DFT results

alpha-zirconium (#194) / DFT (PBE) (remark: doubtful) / Fermi velocity averaged over the Fermi surface: 2.964 10⁵ m/s
dolomite CaMgC2O6 (R-3), -3% biaxial strain in the (0001) plane / DFT (PBEsol) (remark: doubtful) / directional harmonic mean hole mass ⟨1/mh*⟩⁻¹: 3.483 m0